First-principles data

Formula, Symmetry, System, Method, Remark, Result
LiNbO₃ (lithium niobate), "R3c, rhombohedral", "LiNbO₃-type, uniaxial tension along [0001], other stress components relaxed", DFT-r2SCAN, -, "transverse strain (perpendicular to the load and to [2-1-10], at 1% tensile strain) -0.3 %; transverse strain (perpendicular to the load and to [2-1-10], at 2.5% tensile strain) -0.6 %; transverse strain (perpendicular to the load and to [2-1-10], at 5% tensile strain) -1.2 %; transverse strain (perpendicular to the load and to [2-1-10], at 7.5% tensile strain) -1.6 %; transverse strain (perpendicular to the load and to [2-1-10], at 10% tensile strain) -2.0 %"
gas-phase reaction Nb(CH3)3Cl2 → Nb(CH3)Cl2 + C2H6, -, -, CCSD(T)//PBE0-D3(BJ), not checked against measurements, reaction enthalpy at 298 K 82.7 kJ/mol
rutile TiO2 with 2 Al for Ti and 1 O vacancy in 8 formula units, -, "lowest arrangement found, (001) film at +1% biaxial strain, space group Cm, the ideal rutile cell's axes a ≤ b", DFT (LDA), the same calculation in r2SCAN+rVV10 missed its lab check; r2SCAN+rVV10 missed a lab check of how strain shifts anatase's soft mode; undoped rutile TiO2 comes out much too soft, soft-mode frequency along a 260 cm-1; soft-mode frequency along b 260 cm-1; soft-mode frequency along c 131 cm-1; soft-mode share of the ionic permittivity along a 0.12; soft-mode share of the ionic permittivity along b 0.12; soft-mode share of the ionic permittivity along c 0.22
Nb (niobium), "Im3̄m, cubic", "free-standing (111) nanofilm (thickness 0.48 nm), 5 atomic layers thick, [12̄1] transport direction, T = 300 K", PBEsol on rescaled r2SCAN geometries, not checked against measurements, ballistic conductance per width (Fermi level shifted by -0.2 eV) 4.15 G₀/nm; ballistic conductance per width (Fermi level shifted by -0.1 eV) 3.95 G₀/nm; ballistic conductance per width (Fermi level shifted by +0.1 eV) 4.13 G₀/nm; ballistic conductance per width (Fermi level shifted by +0.2 eV) 4.49 G₀/nm